SnPS3 (space group Pc) / hybrid DFT (HSE06) / computed direct gap E_g,dir 2.767 eV
scandium aluminum nitride ScAlN2 (space group I4_1/amd, tetragonal) / DFT-PBE / energy per atom referenced to the C2/m structure -13.56 meV atom⁻¹
ZrCl4 (space group C2/c) / PBE+D3(BJ) (remark: without LO-TO splitting) / highest phonon wavenumber at q = 0 (without LO–TO splitting) 390 1/cm
Ga2PN (space group P-4m2, tetragonal), P222 order / DFT (LDA) / computed electronic band gap 0.00 eV